{"compound": "BaCaOS", "space_group": "P63mc", "method": "PBEsol+D3(BJ)", "remark": "without LO-TO splitting", "highest-frequency Γ mode without LO–TO splitting [cm-1]": 565}
{"compound": "Hf₃PtSe₈", "space_group": "P-3m1, trigonal", "system": "-0.8% biaxial strain in the (0001) plane", "method": "HSE06+D3(BJ)", "frequency of the lowest Γ-point optical mode (negative values denote imaginary frequencies) [cm-1]": 20.36}
{"compound": "Ti₂Ge₅C₇", "space_group": "R3m, rhombohedral", "system": "-1.2% biaxial strain in the (0001) plane", "method": "r²SCAN0", "calculated band gap E_g [eV]": 2.06}
{"compound": "KNaTeBr₆", "space_group": "P312, trigonal", "method": "MGGAC", "calculated minimum direct band gap [eV]": 3.131}
{"compound": "SrCa₂O₃", "space_group": "P-3m1, trigonal", "method": "DFT (PBEsol)", "m_h* (harmonic average over directions) [m_0]": 0.812, "Hill shear modulus [GPa]": 70.76, "polycrystalline Young's modulus (Hill) [GPa]": 173.8, "elastic stiffness constant C11 [GPa]": 196.5, "elastic stiffness constant C12 [GPa]": 59.92}
{"compound": "ScAlN₂", "space_group": "P3m1, trigonal", "system": "-1% biaxial strain in the (11-20) plane", "method": "HSE06 hybrid DFT", "calculated minimum direct band gap [eV]": 4.545}
{"compound": "HfTa3Nb2Au2", "space_group": "I4mm", "method": "DFT (PBEsol)", "bulk modulus B_0 [GPa]": 189}
{"compound": "W₃VN₄", "space_group": "Pm, monoclinic", "method": "DFT (PBEsol)", "volume per atom [Å3/atom]": 11.3}
{"compound": "rutile MgF2", "space_group": "P42/mnm", "method": "DFT (PBEsol)", "D_calc [g cm⁻³]": 3.166, "mean distance to the closest neighbouring atom [Å]": 1.984, "unit-cell edge length a [Å]": 4.625, "length of lattice vector c [Å]": 3.055, "avg. NN distance at the Mg site (6 neighbors) [Å]": 1.993, "experiment": "density = 3.148 g/cm³ (sellaite), a = 4.623, c = 3.052 Å (tetragonal, 298 K)"}
{"compound": "Ba₂MgCdGa₆", "space_group": "C222, orthorhombic", "method": "DFT (PBEsol)", "volume per atom [Å3/atom]": 22.9}
{"compound": "MgHgS2", "space_group": "R-3m", "method": "MGGAC", "m_h* (harmonic average over directions) [m_0]": 1.083}
{"compound": "LuZr2N3", "space_group": "I4/mmm", "method": "r²SCAN+SOC", "density of electronic states g(E) within roughly 0.2 eV on either side of the Fermi level [states/eV per atom]": 0.255}
{"compound": "half-Heusler TaRhSn", "method": "HSE06 hybrid DFT", "calculated band gap E_g [eV]": 1.64}
{"compound": "Zr₂ZnAl", "space_group": "Cmmm, orthorhombic", "method": "PET-OMAD-S (machine-learned potential)", "remark": "without LO-TO splitting", "highest-frequency Γ mode without LO–TO splitting [cm-1]": 324}
{"compound": "rhombohedral BTO", "system": "at 10 GPa", "method": "DFT (PBEsol)", "Hill shear modulus [GPa]": 134.9, "polycrystalline Young's modulus (Hill) [GPa]": 337.0, "Hill-averaged Poisson ratio": 0.249, "longitudinal sound velocity v_l (polycrystalline) [km/s]": 7.881, "polycrystalline transverse sound velocity [km/s]": 4.558, "Debye temperature derived from elastic moduli [K]": 659.3, "experiment": "BaTiO3 (P4mm) at ambient pressure: Young's modulus = 118 GPa (298 K, commercial ceramic), Poisson's ratio = 0.3 (ceramic, approximate value), longitudinal speed of sound = 5.65 km/s (293 K, sample density 5.5 g/cm3), transverse speed of sound = 2.9 km/s; BaTiO3 (tetragonal, P4mm) at ambient pressure: shear modulus = 67 GPa (polycrystal, 293 K, isotropic average from single-crystal data)"}
{"compound": "Y3LuZr2P6", "space_group": "Amm2", "method": "r²SCAN+SOC", "volume per atom [Å3/atom]": 20.9}